{"compound": "Hf2Ta4Rh5Ir2Sb7", "space_group": "P1", "system": "(010) surface", "method": "DFT (r2SCAN)", "surface energy [J/m2]": 1.63}
{"compound": "Si16 Ta7 W1", "space_group": "#16", "method": "DFT (r2SCAN)", "volume [Å³/atom]": 14.4}
{"compound": "Pd5Tl3", "space_group": "Pmma", "method": "revTPSS", "volume [Å³/atom]": 17.9}
{"compound": "La2HfN2S2", "space_group": "I41/acd", "method": "DFT (r2SCAN)", "magnetic moment [μB/atom]": 0.00}
{"compound": "Mn1 Te2 Zn1", "space_group": "#160", "method": "HSE06+D3", "largest atomic moment [μB]": 4.43, "magnetisation [T]": 0.00, "lead of parallel spins over the best other order [meV per magnetic atom]": -54}
{"compound": "(101)-oriented Cu2 Hf1 O4 surface", "space_group": "#88", "method": "r2SCAN+U", "surface energy [J/m2]": 1.76}
{"compound": "S38 Ta6 V13 W1", "space_group": "#147", "method": "DFT (r2SCAN)", "bulk modulus [GPa]": 43}
{"compound": "Cu1 Nd1 O3", "space_group": "#167", "method": "r2SCAN+U", "formation energy [eV/atom]": -2.22}